Simulation summary

According to LDA, SiGeN2O (Cm) (superlattice with a 1 + 1 repeat) has a calculated band gap of 3.60 eV.
At the r2SCAN level, AgCu3Ni2Sn2 (Pmm2) shows a calculated band gap of 0.00 eV.
At the HSE06 level, a freestanding sheet of LaLuGeI2 shows a calculated band gap of 0.71 eV.
At the PBEsol level, Al4N2PAs (Pm) shows a calculated band gap of 0.00 eV.
According to PBE+D3(BJ), a freestanding sheet of SnTe2 (2L, θ = 180°, Te atop Te) has a calculated band gap of 0.00 eV.
According to r2SCAN, a freestanding sheet of NbSSe (bilayer, parallel stacking, Se above a hollow site) has a calculated band gap of 0.00 eV.
At the HSEsol level, a freestanding sheet of MoSSe (2L, θ = 180°, S atop Mo) shows a calculated band gap of 1.42 eV.
At the r2SCAN level, Li2AgSb (F-43m) shows a calculated band gap of 0.66 eV.